{"formula": "B_Ge substitutional defect with 5 Ti, 1 Ge and 1 Si neighbours in the a-Ti0.50(Si,Ge)0.50 contact layer on Si0.5Ge0.5 (site 3 of sample 13)", "xc": "HSE06 (VASP, unrelaxed, k points: 4)", "E_seg relative to the bulk [eV]": -0.55, "electron SBH shift [eV]": 0.077}
{"formula": "P substituting for Si in plane 4 (site 1, 4 Si neighbors) at the a-Ti0.50Si0.50/Si interface, sample 3", "xc": "HSE06 with spin–orbit coupling", "E_seg relative to the bulk [eV]": -0.18, "electron SBH shift [eV]": -0.403}
{"formula": "In substituting for Si in plane 5 (site 3, 4 Si neighbors) at the a-Ti0.50Si0.50/Si interface, sample 8", "xc": "r²SCAN (VASP, unrelaxed, k points: 4, spin orbit: False)", "E_seg relative to the bulk [eV]": -0.27, "electron SBH shift [eV]": 0.859}
{"formula": "C_Si at the a-Ti0.50Si0.50/Si contact (sample 13, plane 1, site 4, neighbours: 3 Ti, 3 Si)", "xc": "HSE06 with spin–orbit coupling", "E_seg relative to the bulk [eV]": -0.75, "electron SBH shift [eV]": 0.061}